- ordered In0.5Ga0.5Se [P3m1, trigonal], at 2 GPa: vdW-DF3-opt1 calculated band gap 0.3 eV